[r²SCAN+D3(BJ)] orthorhombic GaB₃N₃As (space group Pmm2) (remark: doubtful): mean electron effective mass = 0.63 electron masses
[PBE+D3(BJ)] rhombohedral Ga₄TeSe₂S (space group R3m): mean electron effective mass = 0.12 electron masses
[GLLB-SC] tetragonal TiSiO₄ (space group I4₁md), +0.75% biaxial strain in the (100) plane (remark: doubtful): mean electron effective mass = 3.11 electron masses
[DFT (PBEsol)] tetragonal La₂ScGaO₆ (space group P4/mmm): mean electron effective mass = 0.60 electron masses
[DFT (PBE)] cubic Hf₃GeO₈ (space group P4̄3m), -2% biaxial strain in the (111) plane: mean electron effective mass = 1.43 electron masses
[rSCAN] monoclinic CdAl₄O₇ (space group C2/c): mean electron effective mass = 0.42 electron masses
[PBE+D3(BJ)] InGa3O6 (space group Cm), at 9 GPa: mean electron effective mass = 0.22 electron masses
[r2SCAN meta-GGA] monoclinic Cd₅S₄Se (space group Cm), +3% biaxial strain in the (010) plane, other dimensions held: mean electron effective mass = 0.13 electron masses
[revPBE] trigonal ZnSiN₂ (space group P3m1): mean electron effective mass = 0.22 electron masses
[r²SCAN+rVV10] Ge2OF2 (space group C2/m): mean electron effective mass = 1.31 electron masses
[PW91] trigonal Ga₂AlN₃ (space group P3m1), +3% uniaxial strain along [11-20]: mean electron effective mass = 0.18 electron masses
[rSCAN] InAl2BN4 (space group Pm): mean electron effective mass = 0.28 electron masses
[DFT (PBEsol)] Zr₂SSe₃, nanosheet (remark: doubtful): mean electron effective mass = 0.82 electron masses
[vdW-DF-cx] rhombohedral MgBeSe₂ (space group R3̄m) (remark: doubtful: the cell isn't fully relaxed): mean electron effective mass = 0.33 electron masses
[DFT (PBE)] tetragonal HfZr₂GeO₈ (space group P4̄m2): mean electron effective mass = 0.36 electron masses
[DFT-LDA] trigonal Ga₆Al₂TeSe₇ (space group P3m1), +1% biaxial strain in the (10-10) plane, other dimensions held: mean electron effective mass = 0.12 electron masses